Within r2SCAN, ThGeSb (space group P4/nmm) is found to have a volume of 27 Å³ per atom.